Computed values

gallium nitride (GaN), In_Ga-Ca_Ga, charge 0, spin 1/2, about C1 symmetry, nucleus: Ga with 4 N at 1.93 to 1.95 Å, 4.66 Å from the atom with the most spin by HSE06 hybrid DFT => nuclear quadrupole coupling constant (NQCC) of gallium-69 -5.50 MHz, EFG asymmetry parameter η 0.78, net spin within the atom's Voronoi cell 0.004 electrons, PAW-sphere p spin population of the atom 0.004 electrons, Nd↑ − Nd↓ in the atom's PAW sphere 0.002 electrons
β-Ga2O3 [C2/m], Ag on Ga's site, charge -1, spin 1/2, on the Ga site with 6 O at a mean 2.00 Å, about C1 symmetry, nucleus: Ga with 4 O at 1.81 to 1.87 Å, 3.29 Å from the atom with the most spin by PBEsol on HSE06 geometries => nuclear quadrupole coupling constant (NQCC) of gallium-69 -17.9 MHz, net spin within the atom's Voronoi cell 0.002 electrons